First-principles data

(101)-oriented alpha-cristobalite SiO<sub>2</sub> with 4.9 Q3 Si-OH surface sites per nm², band of the O-H stretch of weakly hydrogen-bonded OH bonded to Si (the higher in wavenumber of 2 such; one mode per cell) at the reacting site before the step O-HfI3* + H2S → O-HfI2(SH)* + HI (earlier: HfI4 binds at O-H and loses I as HI), cell area 1.6 nm² by r²SCAN+rVV10 (remark: not checked against measurements) → out-of-plane IR intensity per cell 2.4 km/mol